compound; symmetry; case; theory; ballistic conductance per unit area across the (001) plane [×10¹⁵ S/m²]; ballistic conductance per unit area across the (100) plane [×10¹⁵ S/m²]; ballistic conductance per unit area across the (010) plane [×10¹⁵ S/m²]; ballistic conductance per unit area across the (110) plane [×10¹⁵ S/m²]; ballistic conductance per unit area across the (101) plane [×10¹⁵ S/m²]; ballistic conductance per unit area across the (011) plane [×10¹⁵ S/m²]
Hf2CuSi4; Cmcm, #63; structure optimized with r2SCAN, axes chosen so that b > a > c; r2SCAN with spin–orbit coupling; 0.352; 0.398; 0.165; 0.397; 0.336; 0.352